r2SCAN's bands fitted to HSE06's (without spin-orbit coupling) run on Pb2Sb2Te4S [P-3m1], temperature: 600, bands: hse06, doping: 19 finished: HSE06 bandgap used in the calculation (negative if the bands overlap) = 0.41 eV
r2SCAN's bands fitted to HSE06's (without spin-orbit coupling) run on Cd4ZnSe5 [R3m], temperature: 600, bands: hse06, doping: 21 finished: HSE06 bandgap used in the calculation (negative if the bands overlap) = 1.58 eV
r2SCAN's bands fitted to HSE06's (without spin-orbit coupling) run on BiGa2S4 [P4/nnc, No. 126], temperature: 600, bands: hse06, doping: 19 finished: HSE06 bandgap used in the calculation (negative if the bands overlap) = 3.29 eV